Computed values

Neutral antisite Hf on the In sublattice in Hf2InN [No. 194] (32-site supercell, all Δμ = 0 relative to the elemental phases) was studied in DFT (PBEsol), where its formation energy equals 0.8 eV.

Within TM, a neutral Ag-on-Au antisite (site 2 of 3) in Ba2Au4AgSi3 [P-4m2] (30-atom cell, from the pure elements) (remark: doubtful: it includes the strain energy of another functional's geometry) is found to have a formation energy of 0.4 eV.